We ran TM on MnFe6Pt2Ni (P4mm) and found that its average DOS within approximately ±0.4 eV of the Fermi level is 0.871 states/eV per atom, its spin polarization near the Fermi level is -24.74 % and its largest atomic spin magnetic moment is 2.989 Bohr magnetons.
We ran GGA-PBEsol on substitutional Li on the Fe site (Li_Fe) in L21 MnFe₂Si (1 in 16) and found that its average DOS within approximately ±0.4 eV of the Fermi level is 0.762 states/eV per atom, its spin polarization near the Fermi level is 82.56 %, its net spin magnetic moment per cell is 23 Bohr magnetons and its largest atomic spin magnetic moment is 2.496 Bohr magnetons.